Computed values

According to SOGGA, the Pb_Al defect in Rh₃Al in P4/mbm, No. 127 (1 out of 8) has a near-Fermi-level density of states (DOS, window half-width ≈ 0.4 eV) of 0.891 states/eV per atom.

According to PBEsol+D3(BJ), the V_H (q = 0) defect (2-fold site) in Ba₂CdH₆ in I4/mmm, No. 139 (periodic cell with 36 atoms) (remark: doubtful) has a total spin magnetic moment of the cell of 0.000 μ_B and a maximum spin magnetic moment on a single atom of 0.000 μ_B.

According to SOGGA11, Sr2Nb2O7 in Cmc21 has a m_e* of 1.06 mₑ.

At the PBE0 level, the Au_Cu defect in RaCuB₂O₅ in C2, No. 5 (1 out of 6) (remark: doubtful) shows a calculated largest energy gap near the Fermi level of 3.084 eV.